1. Bi₂O₉Si₃ (space group P6₃/m), +2.4% strain along [1-100], no Poisson relaxation: DFT-HSE06 calculated band gap 5.10 eV
2. B₄Mg (space group Pnma): M06-HF calculated band gap 4.06 eV
3. L12 Fe₃Pt (space group Pm-3m), +4.5% strain along [110], no Poisson relaxation: optB88-vdW calculated band gap 0.00 eV
4. Fe₃Mo (space group Pm-3n), fixed CrFe₃ cell: PBEsol+SOC (remark: doubtful) calculated band gap 0.00 eV
5. MnO₆Sc₂Zr (space group R3): r2SCANh calculated band gap 3.81 eV
6. C₄HfNbSi₂ (space group P3m1): DFT-HSE06 calculated band gap 0.00 eV
7. C₁₈H₁₀Se₄ (space group P-1): HSE06+D3(BJ) calculated band gap 1.04 eV
8. InGa2BP4 (space group Pm): DFT-PBEsol calculated band gap 0.48 eV